According to r²SCAN, Au3 Ca2 Ga4 Ni1 in P-4m2 has a plasma frequency of 5.09 eV, a rms Fermi velocity of 6.65 ×10⁵ m/s, a resistivity times mean free path of 13.1 ×10⁻¹⁶ Ω m², a lowest plasma frequency of 2.62 eV, a highest plasma frequency of 5.95 eV and a resistivity times mean free path along best axis of 9.63 ×10⁻¹⁶ Ω m².
At the r²SCAN+U level, Ba1 Cr1 F6 in C2/m shows an energy above hull of 0.0 meV/atom and a density of 4.53 g/cm³.
At the r²SCAN level, Ca1 Sc1 Y2 in R3m shows a reflectance (450 nm) of 54 %, a reflectance (550 nm) of 56 %, a reflectance (633 nm) of 57 % and a reflectance (650 nm) of 57 %.
According to r²SCAN+rVV10, C16H10N4O2 in P-1 has a hole mass (at 3° from a) of 5.8 m_e and a hole mass (at 12° from b) of 32 m_e.
According to r²SCAN, C2 Hf4 S1 in R-3m has an interband ε2 (0.5 eV) of 11, an interband ε2 (0.75 eV) of 14, an interband ε2 (1 eV) of 35, an interband ε2 (1.25 eV) of 31, an interband ε2 (1.5 eV) of 28 and an interband ε2 (2 eV) of 14.
At the r²SCAN level, Al2 S4 Yb1 in Cccm shows an energy above hull of 1 meV/atom, a cohesive energy of 4.59 eV/atom, a density of 3.90 g/cm³ and a formation energy with spin-orbit coupling of -1.574 eV/atom.
At the r²SCAN level, Hf2 In1 Zn1 in P4/mmm shows a mean Bader charge (Hf) of 0.89 e, a mean Bader charge (Zn) of -1.01 e and a mean Bader charge (In) of -0.78 e.
At the r²SCAN level, LaCoSb in Cmcm shows a volume of 24.6 Å³ per atom.
At the r²SCAN level, AuZnIn4 in P4/mmm shows a formation energy of -0.16 eV per atom.
According to r²SCAN, C5 O1 Zr6 in C2/m has a bulk modulus of 227 GPa.
According to r²SCAN, As6 Hf1 Sc5 in C2/m has a volume of 20.3 Å³ per atom.
According to r²SCAN, ScHf4Al in C2/m has a formation energy of -0.08 eV per atom.